According to r2SCAN+rVV10, BaBiF [P4/nmm] has a net moment of 0.00 μB/atom. At the r2SCAN+rVV10 level, BaCu2GeTe4 [Ama2] shows a net moment of 0.00 μB/atom. According to r2SCAN+rVV10, GeSO4 [Pnma] has a net moment of 0.00 μB/atom. According to r2SCAN+rVV10, RbBiO2 [C2/c] has a net moment of 0.00 μB/atom. At the r2SCAN+U level, Li3Lu3Mo2O12 [Ia-3d] shows a net moment of 0.00 μB/atom. According to r²SCAN, BaRh2Sb2 [I4/mmm] has a net moment of 0.00 μB/atom. At the r²SCAN level, YCu2Si2 [I4/mmm] shows a net moment of 0.00 μB/atom. At the r2SCAN+rVV10 level, Mg3GeSb4(BF4)4F18 [R3] shows a net moment of 0.00 μB/atom. According to r2SCAN0, Sc2Ga2Hf5O16 [C2/m] has a net moment of 0.00 μB/atom. At the HSE level, MgBeGeO4 [Pnma] shows a net moment of 0.00 μB/atom. At the r²SCAN level, Fe3AlTe2 [P6_3/mmc] (remark: the magnetic order is undecided) shows a net moment of 1.23 μB/atom. At the r²SCAN level, W5O14 [Cmmm] shows a net moment of 0.00 μB/atom. At the r²SCAN level, Hf2Ta2C2AsP [P63mc] shows a net moment of 0.00 μB/atom. According to r²SCAN, LuNiAs [F-43m] has a net moment of 0.00 μB/atom. At the r2SCAN+rVV10 level, BiO(IO3) [Pca2_1] shows a net moment of 0.00 μB/atom. According to r²SCAN, GePS [Pnna] has a net moment of 0.00 μB/atom. According to r²SCAN, Si20C3 [Pm-3n] has a net moment of 0.00 μB/atom. According to r2SCAN+D4, Sc2GeSe4 [R-3m] has a net moment of 0.00 μB/atom. According to HSE, Na2SeO4 [Cmcm] has a net moment of 0.00 μB/atom. According to r²SCAN, BiIn2S4 [P4/nnc] has a net moment of 0.00 μB/atom. At the r2SCAN+U level, Na2CuTiO4 [C2/c] shows a net moment of 0.00 μB/atom. At the r²SCAN level, BiScS3 [R3m] shows a net moment of 0.00 μB/atom. At the r²SCAN level, Zn3BeSe4 [R3m] shows a net moment of 0.00 μB/atom. According to r2SCAN+U, TlFeF4 [P2_1/m] has a net moment of 0.00 μB/atom. According to r²SCAN, ThBeSi [P6_3/mmc] has a net moment of 0.00 μB/atom. According to r2SCAN+rVV10, NaSbTeO6 [P321] has a net moment of 0.00 μB/atom. According to r²SCAN, AuGa2 [Fm-3m] has a net moment of 0.00 μB/atom. According to r²SCAN, Li4Al20O31 [P1] has a net moment of 0.00 μB/atom. At the r2SCAN+D4 level, YB [R-3m] shows a net moment of 0.00 μB/atom. According to r²SCAN, LiAl2NbN4 [P2_1] has a net moment of 0.00 μB/atom. At the r²SCAN level, BaTiHO2 [P4/mmm] shows a net moment of 0.00 μB/atom. At the r²SCAN level, NaCa3B8C12 [Pmm2] shows a net moment of 0.00 μB/atom.